Formula	Case	Theory	Remark	Result
parallel bilayer GaSe (lower)/SnS2 (upper) under interlayer sliding (initial stacking AbbA BcA, final stacking AbbA CaB)	stacking listed bottom to top, anions in uppercase, layers strained to a common in-plane lattice constant	r2SCAN+rVV10	not checked against measurements; the shear stress is rough	peak interlayer shear stress (out of AbbA BcA stacking) 326 MPa
antiparallel bilayer of SnS2 on GaS sliding from AbbA BaC to AbbA CbA stacking	stacking listed bottom to top, anions in uppercase, layers strained to a common in-plane lattice constant	DFT-LDA	not checked against measurements	peak interlayer shear stress (out of AbbA CbA stacking) 373 MPa
a parallel bilayer of MoSe2 sliding from AbA BcB to AbA CaC stacking	at +1% biaxial strain, sites lettered from the bottom, anions in capitals	r2SCAN+rVV10	not checked against measurements	maximum interlayer shear stress 430 MPa; monolayer (1L) 2D stiffness C11 112.7 N/m; monolayer (1L) 2D stiffness C12 26.6 N/m
antiparallel bilayer of ZrSe2 on GaSe sliding from AbbA BaC to AbbA CbA stacking	stacking listed bottom to top, anions in uppercase, layers strained to a common in-plane lattice constant	DFT-LDA	not checked against measurements	peak interlayer shear stress (out of AbbA CbA stacking) 579 MPa
parallel-stacked bilayer WS2 along the AbA BcB → AbA CaC sliding path	strain: +2% biaxial, stacking order: bottom → top, anions: uppercase	r2SCAN+rVV10	not checked against measurements	maximum interlayer shear stress 445 MPa; monolayer (1L) 2D stiffness C11 138.0 N/m; monolayer (1L) 2D stiffness C12 31.2 N/m
parallel bilayer van der Waals heterostructure of PtSe2 on HfS2 undergoing interlayer sliding from AbC AbC to AbC BcA	stacking listed bottom to top, anions in uppercase, layers strained to a common in-plane lattice constant	DFT-LDA	not checked against measurements	peak interlayer shear stress (out of AbC AbC stacking) 609 MPa
parallel-stacked bilayer MoS2 along the AbA BcB → AbA CaC sliding path	strain: +1% biaxial, stacking order: bottom → top, anions: uppercase	r2SCAN+rVV10	not checked against measurements	maximum interlayer shear stress 465 MPa; monolayer (1L) 2D stiffness C11 134.5 N/m; monolayer (1L) 2D stiffness C12 33.9 N/m
parallel bilayer of PtS2 on H-MoTe2 sliding from AbA BcA to AbA CaB stacking	stacking listed bottom to top, anions in uppercase, layers strained to a common in-plane lattice constant	DFT-LDA	not checked against measurements	peak interlayer shear stress (out of AbA BcA stacking) 1121 MPa